According to r2SCAN+rVV10, monoclinic (P21/c) Hf0.5Zr0.5O2 with Si on 9.38% of the cation sites (stress-free, one quasi-random Zr15Hf14Si3O64 cell) (remark: not checked against measurements; the monoclinic phase is strongly distorted) has a B_VRH of 178 GPa and a Hill average of the shear modulus, μ_H of 82 GPa.
According to HSE06-D3(BJ)//r2SCAN+rVV10 with a ωB97M-V cluster correction, the reaction SiH4(g) → SiH3* + H* (dissociative adsorption) at two bonded surface atoms (bare Ge and bare Ge) on otherwise H-terminated Si(110) (1.25 nm² surface cell) (remark: r2SCAN+rVV10 missed its lab check on barriers) has an activation barrier from the adsorbed state of 0.86 eV, a saddle-point energy relative to the separated reactants of 0.48 eV, a reverse barrier of 2.28 eV and an overall kinetic barrier (largest cumulative energy climb between any state and a later one) of 0.86 eV.
According to r2SCAN+rVV10, an antiparallel bilayer of WS2 sliding from AbA BaB to AbA CbC stacking (sites labeled bottom to top, uppercase for anions and lowercase for cations) has a lattice constant a (taken from the isolated layer and kept fixed) of 3.173 angstrom.
At the RPBE level, V_Si on Si-terminated C40-TaSi2(10-12) (unreconstructed surface, lowest-energy termination) (remark: the same calculation in r2SCAN missed its lab check on pure metals' adatoms; a lower path may exist; uses lower magnetic states in which it wasn't relaxed; this ideal face wouldn't be stable in equilibrium) shows a migration energy perpendicular to [010] of 1.47 eV and a ΔE_f + ΔE_m for diffusive transport perpendicular to [010], stoichiometric crystal at 300 °C of 2.21 eV.